[DFT-PBEsol] VScO₄ in P2/c: electron effective mass m* = 3.00 m0
[rVV10] W4Te5S3 in Cm (remark: doubtful): electron effective mass m* = 0.57 m0
[DFT-PBEsol] Ga₂BaSe₄ in Cccm: electron effective mass m* = 0.35 m0
[TM] AgRbI₂ in I4̄m2: electron effective mass m* = 0.27 m0
[DFT-PBEsol] Na2TlPO4 in I-42m: electron effective mass m* = 0.65 m0
[DFT-PBEsol] PbSr₄O₆ in R3̄c: electron effective mass m* = 0.37 m0
[r2SCAN+rVV10] Sn₃Sb₆Te₇Se₅ in P1: electron effective mass m* = 0.18 m0
[DFT-r2SCAN] AlRbO₂ in I4̄2d: electron effective mass m* = 0.39 m0
[DFT (LDA)] SrBiO2Cl in P21/m: electron effective mass m* = 0.87 m0
[vdW-DF-cx] BaPdO3 in P63mc: electron effective mass m* = 1.57 m0
[DFT-r2SCAN] CsHgTlCl6 in P312: electron effective mass m* = 1.04 m0
[PBEsol+D3(BJ)] Sb₂S₂Te in R3m: electron effective mass m* = 0.52 m0
[MS-PBEl] Zn₃CdS₃Se in Cm: electron effective mass m* = 0.16 m0
[mBJ] Zn₅Cd₂MgO₈ in Pm: electron effective mass m* = 0.34 m0
[DFT-PBEsol] PtKCsTe₂ in Imm2 (remark: doubtful): electron effective mass m* = 0.47 m0
[rVV10] Bi₂SSe₂ in R3m, sheet, layer count 2: electron effective mass m* = 0.12 m0